DFT results

DFT (r2SCAN) run on interstitial O at the coincidence interface of RuAl(110) with Ta-terminated WC-type TaN(0001), one solute atom per 1.51 nm², matched at 6:10 surface cells, rotated by 24.7°, TaN strained by 1.6% and -0.5% (remark: not checked against measurements; an idealized interface, with no sites tried inside the TaN; its electronic state is unsure; the host has moments that may be an artifact; the conductor would break within itself first) finished: free-surface segregation energy from an interstitial site in bulk RuAl (negative if bound) (solute on the RuAl fracture surface) = -2.30 eV
DFT (r2SCAN) run on hydrogen incorporated interstitially at the coincidence phase boundary between (110)-oriented RuAl and (0001)-oriented titanium, A = 1.26 nm² per solute, coincidence lattice of 10:18 surface meshes, azimuthal rotation 5.3°, Ti strained by -2.2% and -4.2% (remark: not checked against measurements; an idealized interface, with no sites tried inside the Ti; the conductor would break within itself first) finished: free-surface segregation energy from an interstitial site in bulk RuAl (negative if bound) (solute on the RuAl fracture surface) = -1.12 eV
DFT (r2SCAN) run on interstitial H at the coincidence interface of RuAl(110) with Si-terminated 3C-SiC(111), one solute atom per 1.64 nm², matched at 13:20 surface cells, rotated by 16.1°, SiC strained by 0.8% and -1.3% (remark: not checked against measurements; an idealized interface, with no sites tried inside the SiC) finished: free-surface segregation energy from an interstitial site in bulk RuAl (negative if bound) (solute on the RuAl fracture surface) = -1.11 eV
DFT (r2SCAN) run on interstitial N at the metastable form of the coincidence interface of RuAl(110) with O-terminated α-quartz SiO2(0001), 1 solute per 1.26 nm², 10:6 surface unit cell match, twist angle 0°, SiO₂ strain 1.1% and -1% (remark: not checked against measurements; an idealized interface, with no sites tried inside the SiO2; the partner has distorted; the clean interface may be only metastable; may not be fully relaxed; the host has moments that may be an artifact; the interface was relaxed in a higher electronic state; the conductor would break within itself first; the fracture surfaces are metastable; the bare oxygen-rich face may have a lower form) finished: free-surface segregation energy from an interstitial site in bulk RuAl (negative if bound) (solute on the RuAl fracture surface) = -1.46 eV
DFT (r2SCAN) run on RuAl(110)/TiN(111) CSL heterointerface (N-terminated TiN) with interstitial H, 1 solute per 1.64 nm², 13:21 surface unit cell match, twist angle 11.3°, TiN strain 1.7% and -1.2% (remark: not checked against measurements; an idealized interface, with no sites tried inside the TiN; the host has moments that may be an artifact) finished: free-surface segregation energy from an interstitial site in bulk RuAl (negative if bound) (solute on the RuAl fracture surface) = -1.11 eV